Calculated properties

r2SCAN gives Li2FeF6 (space group P42/mnm, tetragonal) a theoretical electronic band gap of 0.8 eV. r²SCANh gives LuCuO2 (space group R-3m) a theoretical electronic band gap of 3.6 eV. HSE06 gives RbCd(SCN)3 (space group P21/c, monoclinic) a theoretical electronic band gap of 4.4 eV. HSE06 predicts that Ag4SiO4 (space group P42/n) has a theoretical electronic band gap of 1.9 eV. r2SCAN gives Ba3Si2B6O16 (space group P-1, triclinic) a theoretical electronic band gap of 6.2 eV. r2SCAN predicts that GdAgTe2 (space group P-421m) has a theoretical electronic band gap of 1.2 eV. HSE06+D3 gives Pb2SeI2 (space group R-3m, rhombohedral) a theoretical electronic band gap of 1.8 eV. HSE06 gives YBiSe3 (space group R3m, rhombohedral) a theoretical electronic band gap of 1.6 eV.